With r2SCAN on r2SCAN+rVV10 geometries, we obtain for reacted ClF3 (split into Cl (on Rh) and 3 × F (on Rh)) on adsorbate-free Rh (111) facet (adsorbed at a surface density of 1.01 × 10¹⁴ per cm²) (remark: other products may be lower) a Φ (with adsorbate) of 5.70 eV.
Calculations on the reaction CCHCHO* → CHCHC* + O* on Ir(111) with r2SCAN+rVV10//rev-vdW-DF2 (remark: not checked against measurements) yield a reaction energy E_rxn, non-interacting separate adsorbates of 0.21 eV.
With transition-state theory on HSE06-D3(BJ)//r2SCAN+rVV10, we obtain for the ligand transfer O* + MoF6 → O-MoF5* + F*, which hands F to a top Hf atom (originally bonded to 6 O) on uncovered monoclinic HfO₂ (-111) (1.31 nm² supercell) (remark: not checked against measurements; a higher saddle may lie on the way) a log10 k_ads→TS (s⁻¹) at 150 °C, adsorbed state as reactant of 10.5, a log10 k_ads→TS (s⁻¹) at 250 °C, adsorbed state as reactant of 11.0 and a log10 k_ads→TS (s⁻¹) at 350 °C, adsorbed state as reactant of 11.3.
Calculations on the gas-phase reaction Hf(CH3O)3Cp + Si(O)(OSiH3)2 → Hf(OSi(OCH3)(OSiH3)2)(CH3O)2Cp (second reactant: a molecular model of a silanone, which is an Si=O; surface modeled: silica) with ωB97X-D3(BJ) yield a r(Hf···O) in the product (cleaved bond) of 4.05 Å, a Mayer bond order of the broken Hf-O bond in the product of 0.00, a d(Hf–O) of the new bond in the product of 1.99 Å, a Hf–O Mayer bond order in the product (new bond) of 0.86, a d(Si–O) of the new bond in the product of 1.63 Å and a Si–O Mayer bond order in the product (new bond) of 1.23.
Calculations on the gas-phase dissociation (CF3CO)2O → CF3CO2 + CF3CO (parent molecule: trifluoroacetic anhydride) with B2GP-PLYP-D3(BJ)//ωB97X-D3(BJ) (remark: not checked against measurements) yield a bond cleavage energy at 0 K of 3.76 eV.
Calculations on electron-attachment-induced dissociation of gaseous AgI into I⁻ and a neutral silver atom with PBE0-D3(BJ)//ωB97X-D3(BJ) (remark: not checked against measurements) yield a thermochemical threshold at 0 K of -0.58 eV.
Calculations on the unimolecular decomposition of GeCl₂(C₂H₄)(g) to GeCl(C₂H₄)(g) and Cl(g) with ωB97M-V//ωB97X-D3(BJ) (remark: not checked against measurements) yield a bond cleavage energy at 0 K of 3.68 eV.
With r2SCAN+rVV10, we obtain for single Ru atom on freestanding monolayer 1H-WS₂ with a V_W defect (remark: not checked against measurements; leaving the opening costs more) an activation energy for penetration of the sheet from its lowest-energy site of 5.13 eV.
Calculations on the reaction HfCl4 → HfCl3* + Cl* (dissociative adsorption) on bare α-quartz SiO2(0001), closed by siloxane bridges (1.44 nm² cell) with r2SCAN+rVV10 (remark: not checked against measurements; may be largely strain) yield an energy change on going from the separated reactants to the product of 3.08 eV.
With HSE06, we obtain for an In atom (bonded to 6 O at 2.13 to 2.32 Å; 0.7 Å into the amorphous InGaZn4O7 from the interface) in a stack of amorphous Al2O3 on amorphous InGaZn4O7 (remark: one small model of the interface) a q_IAO(In) in the ground state of 1.25 e.
Calculations on the reaction O-H* + BCl3 → O-BCl2* + HCl (first ligand exchange) on Si(100)-(2×1), with one OH and one H on each dimer, and every OH on the same side of the row (1.18 nm² cell) with RPBE//r2SCAN+rVV10 (remark: r2SCAN+rVV10 missed its lab check on barriers) yield a reaction barrier with respect to the adsorbed initial state of 0.80 eV, a ΔETS (vs. separated reactants) of 0.91 eV, an activation barrier for the reverse reaction, starting from the adsorbed products of 0.87 eV and an effective barrier with desorption included (largest climb from any state to a later one along the reaction path) of 0.91 eV.
Calculations on the reaction Ru(Me-amd)2(CO)2* → Ru(CH3NC(CH3)NCH2)(Me-amd)(CO)2* + H* on Ru(0001) precovered with 10.1 H per nm² (1.59 nm² cell, Me-amd: N,N'-dimethylacetamidinate) with r2SCAN+rVV10//rev-vdW-DF2 (remark: the same calculation in rev-vdW-DF2 missed its lab check on clean surfaces' barriers; the search may have missed a lower arrangement of the layer; it binds differently on the clean surface) yield a change in transition-state energy from the clean surface, with both energies relative to the gas of 0.92 eV.
With r2SCAN+rVV10, we obtain for TiO₂ (anatase, 8 f.u.) with Ti partially replaced by 1 Sc and 1 Ta (lowest-energy config. found, stress = 0, SG P-42m, ideal anatase axes, a ≤ b) (remark: this method missed its lab check) an a-axis soft-mode frequency of 86 cm-1, a b-axis soft-mode frequency of 86 cm-1, a soft-mode frequency ωs in the c direction of 354 cm-1, a Δε_soft/ε_ion along a of 0.39, a soft-mode share of the b-axis lattice permittivity of 0.39 and a soft-mode dielectric strength normalised to the sum over all polar phonons (E ∥ c) of 0.73.
With ωB97X-D3(BJ), we obtain for the gas-phase reaction Al(CH3)3 + Si(O)(OSiH3)3 → Al(CH2)(CH3)2 + Si(OH)(OSiH3)3 (second reactant: a molecular model of a non-bridging oxygen, which is an Si-O radical; surface modeled: silica) (remark: the pair has a much lower bound form, so the molecule may stay on the site instead) an entropy of reaction at 298 K and 1 bar of -0.9 J/(mol K) and a zero-point energy correction to the reaction enthalpy of -1.3 kJ mol⁻¹.
Calculations on a freestanding 0.38 nm (110) film of cubic CoSi₂ (cobalt disilicide) (space group #225) (2 monolayers, 300 K, transport along [001]) with RPBE on rescaled r2SCAN geometries (remark: not checked against measurements) yield a ballistic conductance per unit width of 2.97 G₀/nm, a specific ballistic conductance Gb/A of 0.605 ×10¹⁵ S/m², an area-normalized ballistic conductance relative to bulk of 0.768 and an electrical conductivity normalized to the bulk value for the same constant relaxation time of 0.381.
With HSE06 (partly with r2SCAN force constants) + T-matrix and Boltzmann transport, we obtain for Mg on Zr's site in monoclinic ZrO2 (space group P21/c) (charge -2, no free-carrier scattering, 1e20 defects/cm³, averaged over directions) (remark: the same calculation in r2SCAN missed its lab check on dopants that give free carriers; the defect's scattering is probably a little low; the host's anharmonic force constants fit less well than usual) a phonon thermal conductivity kph at 300 K for a Casimir length of 20 nm of 4.60 W/(m·K), a phonon thermal conductivity kph at 300 K for a Casimir length of 100 nm of 6.60 W/(m·K) and a phonon thermal conductivity kph at 300 K for a Casimir length of 1000 nm of 8.73 W/(m·K).
With r2SCAN+rVV10, we obtain for a cluster of 4 Ru atoms on a MoSe₂ monolayer (lowest-energy flat-lying configuration) (remark: the flat form isn't level) a shortest Ru-Ru distance in the cluster of 2.27 Å, a distance to the nearest surface Se atom of 2.26 Å, a Bader charge transfer from the cluster to the support (positive when the cluster loses electrons) of 0.50 e, a net Hirshfeld spin moment of the cluster of 3.7 Bohr magnetons and a cluster adhesion energy referenced to the unrelaxed gas-phase cluster in its supported shape (positive means bound) of 4.25 eV.
With PBEsol, we obtain for orthorhombic PdSn (r2SCAN-optimized geometry with lattice parameters b < a < c) a Fermi velocity averaged over the Fermi surface of 8.92 ×10⁵ m/s.
Calculations on the (112) coherent twin boundary in cubic W (wolfram) (space group #229) with PBEsol on r2SCAN geometries (remark: not checked against measurements) yield a fault energy per unit area of 741 mJ/m².
Calculations on the aqueous half-reaction [AsO(OH)3] + 2 H⁺ + 2 e⁻ ⇌ [As(OH)3] + H2O with ωB97M-V/SMD//B3LYP-D4 with 12 explicit outer waters plus a DLPNO-CCSD(T) correction found without them (remark: the method's mean absolute error on like measurements is 0.09 V; a structure keeps a stray imaginary mode) yield an E⁰ vs. standard hydrogen electrode of 0.46 V.
Calculations on the reaction SiCH2CHCH2* → CH2CHCH2* + Si* on Si-terminated PtSi(011) (axes b < a < c) with optB88-vdW//rev-vdW-DF2 (remark: not checked against measurements) yield a reaction energy E_rxn, non-interacting separate adsorbates of 0.23 eV.
With rev-vdW-DF2, we obtain for copper atom replacing gallium in a free-standing GaS monolayer (remark: such values missed their lab check) a double donor level (+/2+) above Ev of -0.98 eV, a double donor level (+/2+) below Ec of 3.40 eV, a defect level ε(+2/+1) with respect to the vacuum level of -7.42 eV, a donor level (0/+) above Ev of -0.35 eV, a donor level (0/+) below Ec of 2.78 eV and a defect level ε(+1/0) with respect to the vacuum level of -6.80 eV.
Calculations on an interstitial B atom in cubic TiC (titanium(IV) carbide) (space group #225) (in equilibrium with B₂H₆ and H₂ at 1 bar each, compound phases excluded) with r2SCAN (remark: not checked against measurements) yield a log₁₀ solubility of B (B/host atomic ratio) at 100 °C of -20.6, a log₁₀ solubility of B (B/host atomic ratio) at 400 °C of -9.2 and a log₁₀ solubility of B (B/host atomic ratio) at 800 °C of -3.8.
With HSE06 on r2SCAN geometries, we obtain for an O atom (of a hydroxyl; neighbours Ga at 1.87 Å (which has 4 O), Ga at 1.94 Å (6 O); H at 1.007 Å; 1.01 Å from the defect) at interstitial H (charge +1; as a hydroxyl; nearest metals Ga at 2.3 Å, In at 2.4 Å, Ga at 2.5 Å, Ga at 2.8 Å and In at 3.0 Å) in amorphous phase of In-Ga-Zn-O with 2:1:1 cation stoichiometry (remark: such values missed their lab check; a learned potential made the glass) a ¹⁷O NMR quadrupolar coupling parameter C_Q of 6.11 MHz and an electric-field-gradient (EFG) asymmetry η of 0.36.
With harmonic transition-state theory on r2SCAN+rVV10//rev-vdW-DF2, we obtain for the reaction MoCl4* + SiH3* → MoCl3* + SiH3Cl* on Si-terminated hexagonal MoSi2(10-11) (remark: the same calculation in rev-vdW-DF2 missed its lab check on barriers; the surface itself rearranges; a much lower path may exist; further bonds break past the saddle) a log10 k_fwd (s⁻¹ per site, unit coverages) at 200 °C of -8.0, a log10 k_fwd (s⁻¹ per site, unit coverages) at 300 °C of -4.4, a log10 k_fwd (s⁻¹ per site, unit coverages) at 400 °C of -2.0 and a log10 of the site-normalized backward rate constant in s⁻¹ at unit coverages, 300 °C of -3.7.
With HSE06-D3(BJ)//r2SCAN+rVV10, we obtain for the reaction O-[C3H9Si]* + Ru(EtCp)2 → O-Ru(EtCp)* + [C3H9Si]EtCp (Ru(EtCp)2 = bis(ethylcyclopentadienyl)ruthenium) at a full inhibitor layer of (dimethylamino)trimethylsilane (bound by SiMe3(NMe2) + H* → SiC3H9* + C2H7N; 3.9 per nm²) on amorphous Ta2O5 with 4.7 OH per nm² (1.27 nm² cell) (remark: not checked against measurements; from a constrained structure, not a true saddle; one patch of a glass that a learned potential made; the slab has a lower form) a saddle-point energy relative to the isolated reactants of 5.85 eV.
With rev-vdW-DF2, we obtain for SiClI₃ adspecies on the Si termination of C54 TiSi₂(111) (remark: this method missed its lab check) an adsorption energy (negative values indicate binding) of -0.73 eV and an E_form using HCl, SiH₄, HI and H₂ gases as references of -3.48 eV.
Calculations on the gas-phase dissociative electron attachment e⁻ + GeHMe2Cl → GeMe2Cl + H⁻ with ωB97M-V//ωB97X-D3(BJ) (remark: not checked against measurements) yield a thermochemical threshold at 0 K of 2.75 eV.
Calculations on polar orthorhombic (Pca21) ZrO2 with Ca on 3.12% of the cation sites and compensating vacancies on 1.56% of the O sites (clamped to the polar phase's (111) plane at 0% biaxial strain, in its own lowest orientation, one quasi-random Zr31CaO63 cell) with r2SCAN+rVV10 yield a mean Bader net atomic charge on calcium of 1.58 e, a mean Bader net atomic charge on zirconium of 2.69 e and a mean Bader net atomic charge on oxygen of -1.35 e.
Calculations on Cu(100) with one top-layer Cu atom replaced by In with BEEF-vdW on rescaled rev-vdW-DF2 geometries (remark: the same calculation in rev-vdW-DF2 missed its lab check on pure metals) yield an In-on-Cu defect formation energy E_f (chemical potentials: gas-phase InH₃ − 3/2 H₂ for In, elemental solid for Cu) of -2.62 eV and an energy of segregation from the corresponding site 5.4 Å deep to this site (negative if favorable) of -0.93 eV.
Calculations on gaseous Ca(EtCp)2 with PBE0-D3(BJ) yield a closest Ca-C separation between the central atom and its ligands of 2.603 Å, a maximum centre–ligand Ca–C bond distance of 2.618 Å, an IAO partial charge of the central Ca atom of 1.88 e and a q_Bader(Ca), central atom of 1.50 e.
Calculations on an In atom (bonded to 6 O; 3.35 Å from the defect) at an O vacancy holding two H (charge 0; as two H on metals; the missing O was bonded to 2 In and 1 Zn; nearest metals Zn at 1.9 Å, In at 2.0 Å, In at 2.1 Å, In at 3.1 Å and In at 3.4 Å) in amorphous In-Zn oxide (In:Zn = 1:1) with HSE06 on r2SCAN geometries (remark: such values missed their lab check, which had only other elements; a learned potential made the glass; includes a lasting rearrangement of the glass) yield a ¹¹⁵In quadrupole coupling C_Q (eQV_zz/h) of -167 MHz.